Simulation summary

formula & symmetry & case & functional & remark & surface energy relative to the bulk and H2 molecules [J/m²] \\
\hline
zinc-blende Si$_{0.5}$Ge$_{0.5}$ (110) surface & - & 9.9 Å layer with hydrogen surface passivation & r2SCAN meta-GGA & - & 0.236 \\
diamond cubic silicon (001) surface & - & 5.4 Å layer with hydrogen surface passivation & DFT-LDA & - & 0.165 \\
ordered Ge$_{0.25}$Si$_{0.75}$ (100) surface & Pmn2$_{1}$, no. 31 & 11.6 Å layer with hydrogen surface passivation & r2SCAN meta-GGA & doubtful: it includes the strain energy of another functional's geometry & 0.200 \\
lonsdaleite (C) & P63/mmc & (10-11) surface, 16.4 Å film, hydrogen-capped & PBE+D3 & doubtful: it includes the strain energy of another functional's geometry & -0.886 \\